First-principles data

* NaMoSeS (No. 2), (02-1)-oriented surface: r2SCAN+rVV10 (remark: may be polar) surface energy per unit area 0.83 J/m^2
* Sc8RuPd5Cu2 (No. 129), H_i defect: r²SCAN interstitial hydrogen binding energy 1.10 eV, change in cell volume induced by one extra hydrogen atom -0.3 Å^3, difference in total cell magnetic moment (with minus without one interstitial H atom) 0.95 Bohr magnetons
* cubic STO, (211)-oriented surface: r²SCAN (remark: may be polar) surface energy per unit area 2.59 J/m^2
* NbNi2Cu2 (Cmcm): r2SCAN-L formation energy -0.08 eV atom⁻¹
* Hf12O23 (No. 5): r²SCAN mean atomic volume 11.3 Å3/atom
* NbWCo2BC (No. 26): GGA-PBEsol mean atomic volume 10.0 Å3/atom
* Ba2AuO3 (C2/m): G0W0 with spin-orbit coupling computed electronic band gap 2.73 eV
* germanium (No. 217): HSE computed electronic band gap 1.60 eV
* Sc2P3N7 (No. 113): HSE computed electronic band gap 4.19 eV
* Mg4Hf2C (P-3m1), (0001) surface: r²SCAN surface energy per unit area 0.80 J/m^2
* TaTc24Ge4 (I-43m), (310) surface: r²SCAN workfunction 4.46 eV
* Ba3ThS7 (No. 44): HSE computed minimum direct band gap 2.92 eV, computed band gap with SOC 2.88 eV
* ytterbium trialuminide (No. 194), N_i defect: r²SCAN interstitial nitrogen binding energy 1.47 eV, change in cell volume induced by one extra nitrogen atom 4.3 Å^3, difference in total cell magnetic moment (with minus without one interstitial N atom) 0.00 Bohr magnetons
* Hf2SnN4 (No. 74), V_N (q = 0) defect: r²SCAN vacancy-induced Δμ_tot 1 Bohr magnetons
* AlB2-type yttrium diboride (No. 191), (10-11)-oriented surface: r²SCAN r²SCAN adsorption energy E_ads of molecularly adsorbed CH4 -0.16 eV
* niobium phosphide (No. 194), (20-21)-oriented surface: r²SCAN surface energy per unit area 1.94 J/m^2
* Hg3TeSe2 (No. 5): r2SCAN+D4 mean atomic volume 28.5 Å3/atom
* Ru2Pd (No. 164): r²SCAN bulk modulus K 269 GPa
* K2Sc3Zr6O6N6 (No. 8), (001)-oriented surface: the study of adsorption in HSE06+D4 (starting from r2SCAN's structures) energy of adsorption of H2O from the D4-corrected HSE06 hybrid functional -1.05 eV
* lithium metagermanate (No. 15): GGA-PBEsol mass density 4.41 g/cm³, formation energy ΔE_cp relative to the most competing phases -55 meV/atom [lab value: Li2GeO3 (orthorhombic, Cmc21): density 3.53 g/cm³]
* Zr3CCl8 (No. 69), (111)-oriented surface: r²SCAN (remark: perhaps lowered by a distortion) surface energy per unit area 0.01 J/m^2
* silicon dioxide (No. 229): r²SCAN formation energy -3.00 eV atom⁻¹ [lab value: SiO2 (α-quartz, P3121): formation enthalpy -910.4 kJ/mol (single crystal, 298 K)]
* RbAsS3 (No. 71): r2SCAN+rVV10 magnetic moment per atom 0.00 Bohr magnetons per atom
* La4AlN3 (No. 107): r²SCAN mean atomic volume 20.9 Å3/atom